DFT results

Compound & Space group & Case & Functional & Result \\
\hline
ordered In$_{0.6}$Al$_{0.4}$P$_{0.8}$Sb$_{0.2}$ & Imm2 & at the lattice parameters of In$_{3}$Al$_{2}$As$_{4}$Sb & DFT-r2SCAN & mean distance to the nearest neighbour 2.564 Å; mean distance from the P site to its 4 nearest neighbours 2.577 Å \\
CdMgS2 & Pmn21 & +2.4% uniaxial strain along [001], other dimensions held & DFT-r2SCAN & mean distance to the nearest neighbour 2.491 Å; shortest distance from S to its first shell of neighbours 2.466 Å; longest distance from S to its first shell of neighbours 2.568 Å \\
Ta$_{3}$AlC$_{2}$ MAX phase & - & uniaxial [1$\bar{1}$00] strain of +1.5%, laterally clamped & DFT-r2SCAN & mean distance to the nearest neighbour 2.307 Å; shortest distance from C to its first shell of neighbours 2.191 Å; longest distance from C to its first shell of neighbours 2.229 Å \\
Ba$_{2}$CaS$_{3}$ & Immm & at the lattice parameters of Ba$_{2}$SrS$_{3}$ & DFT-PBEsol & mean distance to the nearest neighbour 3.036 Å; mean distance from the Ca site to its 6 nearest neighbours 3.013 Å \\
Sn$_{2}$ZrF$_{8}$ & C2/m & (001) plane strained biaxially by +2.4%, remaining dimensions unchanged & rVV10 & mean distance to the nearest neighbour 2.103 Å; shortest distance from Sn to its first shell of neighbours 2.205 Å; longest distance from Sn to its first shell of neighbours 2.495 Å \\
Ti3GaC & Cmcm & -2.4% uniaxial strain along [001], other dimensions held & DFT-r2SCAN & mean distance to the nearest neighbour 2.214 Å; shortest distance from Ti to its first shell of neighbours 2.100 Å; longest distance from Ti to its first shell of neighbours 2.104 Å \\
In$_{2}$NAs & P3m1 & (10$\bar{1}$0) plane strained biaxially by +3%, remaining dimensions unchanged & DFT-r2SCAN & mean distance to the nearest neighbour 2.327 Å; shortest distance from In to its first shell of neighbours 2.201 Å; longest distance from In to its first shell of neighbours 2.372 Å \\
Ni$_{3}$Si & Pm$\bar{3}$m & strained +2.25% in shear between [110] and [001] & DFT-r2SCAN & mean distance to the nearest neighbour 2.430 Å; shortest distance from Si to its first shell of neighbours 2.430 Å; longest distance from Si to its first shell of neighbours 2.469 Å \\
CaLa2Te3 & P-3m1 & +5.4% shear strain between [0001] and [1-100] & DFT-r2SCAN & mean distance to the nearest neighbour 3.108 Å; shortest distance from La to its first shell of neighbours 3.131 Å; longest distance from La to its first shell of neighbours 3.362 Å \\
PdSnF$_{6}$ & R$\bar{3}$m & at the lattice parameters of PdPbF$_{6}$ & DFT-PBEsol & mean distance to the nearest neighbour 2.017 Å; mean distance from the Sn site to its 12 nearest neighbours 2.716 Å \\
SrCo$_{2}$Ge$_{2}$ & I4/mmm & at the lattice parameters of SrRu$_{2}$Ge$_{2}$ & DFT-r2SCAN & mean distance to the nearest neighbour 2.565 Å; mean distance from the Co site to its 4 nearest neighbours 2.365 Å \\
SrSe & Fm$\bar{3}$m & at the lattice parameters of BaSe & DFT-PBEsol & mean distance to the nearest neighbour 3.284 Å; mean distance from the Sr site to its 6 nearest neighbours 3.284 Å \\
Al$_{2}$CO & I$\bar{4}$2d & uniaxial [100] strain of +2%, laterally clamped & DFT-r2SCAN & mean distance to the nearest neighbour 1.932 Å; shortest distance from Al to its first shell of neighbours 1.918 Å; longest distance from Al to its first shell of neighbours 1.982 Å \\
L10 PtPd & P4/mmm & on the lattice of MnPd & DFT-PBEsol & mean distance to the nearest neighbour 2.647 Å; mean distance from the Pt site to its 14 nearest neighbours 2.822 Å \\
ZnPb2HgS4 & P-42m & on the lattice of ZnCd2HgS4 & DFT-HSE06 & mean distance to the nearest neighbour 2.380 Å; mean distance from the Pb site to its 4 nearest neighbours 2.680 Å \\
MnVCo6Si4 & C2/m & on the lattice of MnVCo6Ga4 & DFT-PBEsol & mean distance to the nearest neighbour 2.417 Å; mean distance from the Si site to its 14 nearest neighbours 2.617 Å \\
Lu4S4TeSe & C2/m & on the lattice of Y4S4TeSe & DFT-HSE06 & mean distance to the nearest neighbour 2.738 Å; mean distance from the Lu site to its 6 nearest neighbours 2.800 Å \\
InGaAlAs3 & Imm2 & on the lattice of InGaAlP3 & DFT-r2SCAN & mean distance to the nearest neighbour 2.404 Å; mean distance from the As site to its 4 nearest neighbours 2.431 Å \\
CuPt-ordered In$_{0.5}$Al$_{0.5}$P & R3m & (0001) plane strained biaxially by -3%, remaining dimensions unchanged & DFT-r2SCAN & mean distance to the nearest neighbour 2.369 Å; shortest distance from P to its first shell of neighbours 2.324 Å; longest distance from P to its first shell of neighbours 2.518 Å \\
In4AsSb3 & R3m & on the lattice of In4PSb3 & DFT-r2SCAN & mean distance to the nearest neighbour 2.743 Å; mean distance from the As site to its 4 nearest neighbours 2.698 Å \\
SnO & Pmn2$_{1}$ & strained +2.4% in shear between [100] and [001] & r2SCAN+rVV10 & mean distance to the nearest neighbour 2.118 Å; shortest distance from O to its first shell of neighbours 2.118 Å; longest distance from O to its first shell of neighbours 2.131 Å \\
Ba$_{3}$In$_{2}$O$_{6}$ & I4/mmm & (110) plane strained biaxially by +2%, remaining dimensions unchanged & DFT-r2SCAN & mean distance to the nearest neighbour 2.282 Å; shortest distance from In to its first shell of neighbours 2.093 Å; longest distance from In to its first shell of neighbours 2.162 Å \\
InAl$_{2}$N$_{3}$ & P3m1 & (10$\bar{1}$0) plane strained biaxially by +2.25%, remaining dimensions unchanged & DFT-r2SCAN & mean distance to the nearest neighbour 1.948 Å; shortest distance from In to its first shell of neighbours 2.102 Å; longest distance from In to its first shell of neighbours 2.236 Å \\
monoclinic BaSrHf₃Se₈ (barium strontium hafnium selenide) & Cm, monoclinic & constrained to the BaSrHf₃S₈ lattice & DFT-HSE06 & mean distance to the nearest neighbour 2.641 Å; mean distance from the Se site to its first shell of neighbours 2.641 Å \\